rev-vdW-DF2 predicts that subsurface interstitial O under the stepped Rh(211) surface (the most weakly bound atom of an adsorbed layer of 9.9 O atoms/nm² (7 per cell), with the others left on the surface, most stable site up to 2.15 Å deep) (remark: this method missed its lab check on pure metals; metastable, as a structure with another adatom moved lies lower) has an energy with respect to surface-adsorbed O of 1.34 eV. HSE06 ΔSCF on r2SCAN+rVV10 geometries predicts that a C atom (bonded to O and 2 C; one of 2 alike) of intact adsorbed acetylacetone (enol) on OH-terminated α-Al2O3(0001) with terminal and bridging OH densities of 5.1 and 5.1 nm⁻², respectively (θ = 0.73 nm⁻²) (remark: a bond of the surface opens; less sure, as electrons probably drifted into a level that the hole pulls down) has a BE(C 1s) relative to E_vac of the surface prior to adsorption (single-line experimental calibration) of 293.94 eV.